DFT results

PBEsol predicts that Si substituting for Ge (4-fold site) in LaIrGe3 (I4mm, No. 107) (6.67% Si doping) has an electronic DOS in a window of about ±0.4 eV centered on the Fermi energy of 0.306 states/eV per atom.
r²SCAN gives As substituting for Ge in Y4Ge3 (I-43d) (8.33% As) an electronic DOS in a window of about ±0.4 eV centered on the Fermi energy of 0.530 states/eV per atom.
PBE gives ThCr2Si2-type BaRu2As2 (I4/mmm) an electronic DOS in a window of about ±0.4 eV centered on the Fermi energy of 0.412 states/eV per atom.
r²SCAN gives a neutral Ni monovacancy in pyrite-type nickel diarsenide (Pa-3, No. 205) (cell size N_atoms = 24) an electronic DOS in a window of about ±0.4 eV centered on the Fermi energy of 0.393 states/eV per atom.